Calculated properties

formula & space group & system & theory & remark & result \\
\hline
LiLa$_{2}$FeO$_{6}$ (lithium lanthanum iron oxide) & No. 148 & $\mathrm{Pd_{Fe}}$, 1 in every 4 substituted & PBEsol+DMFT & not the ground state & largest lasting moment of a d shell in the paramagnet 2.817 μB; largest instantaneous moment of a d shell 3.089 μB \\
ZrCo$_{4}$Ge$_{6}$ (zirconium cobalt germanide) & No. 121 & - & SevenNet-l3i5 (machine-learned potential) & - & volume 15 Å³ per atom \\
Sr-Ag-In compound Sr$_{2}$Ag$_{2}$In & No. 15 & (010) face, t$_{film}$ = 6.1 Å & HSE06 & doubtful & density of states within about 0.2 eV of the Fermi level 0.494 states/eV per atom \\
Fe-Pt-Cu compound FePt$_{2}$Cu & No. 47 & - & r2SCAN & - & density of states within about 0.4 eV of the Fermi level 0.495 states/eV per atom; largest spin moment on one atom 3.514 μB \\
Fe$_{3}$AlGe (iron aluminum germanide) & - & (10$\bar{1}$1)-oriented film, ≈8-Å-thick layer with the outermost Al substituted by Ga, indices in the ordered crystal's lattice basis & PBEsol+DMFT & - & largest lasting moment of a d shell in the paramagnet 2.017 μB; largest instantaneous moment of a d shell 2.428 μB \\
hexagonal dilithium peroxide & No. 194 & $\mathrm{Na_{Li}}$ (site 1 of 2), 1 in every 36 substituted & HSE06 & - & substitution energy 0.9 eV \\
ruthenium triiodide & No. 193 & $\mathrm{Fe_{Ru}}$, 1 in every 6 substituted & r2SCAN+rVV10 & doubtful: the cells may be in different spin or electronic states, so their differences needn't come from the stated change & substitution energy -0.7 eV \\
AgRa2ReS4O2 & I4/mmm & - & OFR2 & - & formation energy -1.3 eV per atom \\